Calculated properties

amorphous InGaZnO4 (cooled at 3 K/ps), O atom (bonded to 1 In, 1 Ga and 1 Zn; 2.64 Å from the defect) at interstitial H (charge -1; as H on metal; nearest metals Zn at 1.7 Å, Zn at 1.9 Å, In at 2.2 Å, Ga at 2.7 Å and Ga at 3.1 Å) | LAK on r2SCAN geometries (remark: such values missed their lab check; a learned potential made the glass; usually not the lowest form at this charge; includes a lasting rearrangement of the glass) | nuclear quadrupole coupling constant C_Q of ¹⁷O: 5.06 MHz